Simulation summary

compound & symmetry & theory & heat of formation [eV per atom] \\
\hline
Li$_{4}$Np$_{3}$TiS$_{8}$ & #166 & r²SCAN & -1.8 \\
CaPt$_{3}$As & #107 & r²SCAN & -0.8 \\
Pm$_{2}$P$_{3}$N$_{7}$ & #15 & r²SCAN & -1.2 \\
NaTl2RhF6 & Fm-3m & r²SCAN & -2.2 \\
Rh$_{8}$Pt$_{2}$Al & #12 & r²SCAN & -0.2 \\
Rh$_{4}$PdGa$_{3}$ & #123 & r²SCAN & -0.5 \\
LiTlY$_{2}$Cl$_{8}$ & #10 & r²SCAN+rVV10 & -2.3 \\
LaPd$_{4}$Ga$_{2}$Al & #166 & r²SCAN & -0.8 \\